Calculated properties

Q: What does DFT (r2SCAN) give for MoReSe4 (space group P-6m2)?
A: The density of states within about 0.2 eV of the Fermi level is 0.373 states/eV per atom, the spin polarisation near the Fermi level is 78.91 % and the largest spin moment on one atom is 0.916 μB.

Task: estimate the HISS result for vanadium zinc aluminum carbide (V4ZnAlC2) (space group P-6m2, #187) (+3% uniaxial strain along [1-100]).
Answer: density of states within about 0.2 eV of the Fermi level 0.462 states/eV per atom, energy relative to the unstrained cell 8.722 meV/atom and uniaxial stress, positive in tension 7.978 GPa

Task: estimate the SCAN result for Sr2MgPd4Sb3 (space group P-4m2) (+3.6% biaxial strain in the (100) plane).
Answer: density of states within about 0.2 eV of the Fermi level 0.442 states/eV per atom

Q: What does SCAN+rVV10 give for yttrium germanide (YGe2) (space group I41/amd, #141) (-1% biaxial strain in the (001) plane)?
A: The density of states within about 0.2 eV of the Fermi level is 0.340 states/eV per atom.